DFT results

* A15 Mo3Si (Pm-3n), r2SCAN structure: GGA-PBEsol average Fermi velocity 6.39 ×10⁵ m/s
* BaTaSe3 (#194), at the r2SCAN equilibrium geometry: LAK (remark: without dispersion, so weakly bound layers or chains may lie too far apart) average Fermi velocity 5.55 ×10⁵ m/s
* L12 TiPd3 (#221), at the r2SCAN equilibrium geometry: GGA-PBEsol average Fermi velocity 4.40 ×10⁵ m/s
* HfPdSi (#62), geometry optimized at the r²SCAN level, axis convention b < a < c: r²SCAN with spin–orbit coupling (remark: its Fermi surface is small, so slight doping could change this greatly) average Fermi velocity 3.63 ×10⁵ m/s
* CaNiGe (#129), at the r2SCAN equilibrium geometry: HSE average Fermi velocity 5.81 ×10⁵ m/s
* Ti2Ag (#139), at the r2SCAN equilibrium geometry: HSE average Fermi velocity 5.81 ×10⁵ m/s
* ZrPtGe (#62), geometry optimized at the r²SCAN level, axis convention b < a < c: r²SCAN (remark: its Fermi surface is small, so slight doping could change this greatly) average Fermi velocity 3.40 ×10⁵ m/s
* L12 TiRh3, at the r2SCAN equilibrium geometry: r²SCAN average Fermi velocity 5.56 ×10⁵ m/s
* Sn4As3 (#166), at the r2SCAN equilibrium geometry: LAK (remark: without dispersion, so weakly bound layers or chains may lie too far apart) average Fermi velocity 9.49 ×10⁵ m/s
* YMg4Cu (#65), at the r2SCAN equilibrium geometry, lattice constants ordered c < a < b: LAK average Fermi velocity 5.46 ×10⁵ m/s
* Sr3In11 (Immm), r2SCAN structure, axes a < b < c: GGA-PBEsol average Fermi velocity 7.58 ×10⁵ m/s
* AuPb3 (#121), at the r2SCAN equilibrium geometry: GGA-PBEsol average Fermi velocity 6.10 ×10⁵ m/s
* gold, at the r2SCAN equilibrium geometry: r²SCAN average Fermi velocity 14.5 ×10⁵ m/s
* YNiSi (#62), geometry optimized at the r²SCAN level, axis convention b < a < c: LAK average Fermi velocity 4.00 ×10⁵ m/s
* ScRh6P4 (#174), at the r2SCAN equilibrium geometry: GGA-PBEsol average Fermi velocity 2.50 ×10⁵ m/s
* Zr3AlN (#63), DFT-r2SCAN optimised structure, a0 < c0 < b0: GGA-PBEsol average Fermi velocity 4.07 ×10⁵ m/s